DFT results

TiNbAlC (P63mc) by GGA-PBEsol -> density of states within about 0.4 eV of the Fermi level 0.351 states/eV per atom, energy relative to the P-3m1 order with 0% unlike pairs -19.92 meV/atom
orthorhombic TiWCu2Rh2 (Imm2) by PET-OMat-S (machine-learned potential) -> lowest optical phonon at the zone centre (negative if imaginary) -81.55 cm⁻¹
C12H11Cl3CoN6 (P-1), at 3 GPa by rVV10 -> magnetic moment 0.09 μB/atom
monoclinic C10Br8N2 (P2_1/c) by DD-RSH-CAM -> calculated band gap 4.64 eV